When cubic TaRe$_{2}$Al [Fm-3m] is calculated with DFT-r2SCAN, the density is 15.80 g/cm³, the energy above competing phases is 146 meV/atom, the cohesive energy is 6.95 eV/atom and the states at Fermi level is 0.76 per eV per atom.
When rhombohedral UNb$_{3}$B$_{6}$ [R3m] is calculated with DFT-PBE, the density is 8.89 g/cm³, the energy above competing phases is 57 meV/atom, the cohesive energy is 7.16 eV/atom and the states at Fermi level is 0.48 per eV per atom.
When orthorhombic CsTl$_{4}$Cl$_{5}$ [Cmcm] is calculated with DFT-PBE, the density is 5.24 g/cm³, the energy above competing phases is 22 meV/atom and the cohesive energy is 2.81 eV/atom.
We ran DFT-PBEsol on LiZrNi2H6 [P4/mmm] and found that its density is 5.11 g/cm³ and its states at Fermi level is 0.21 per eV per atom.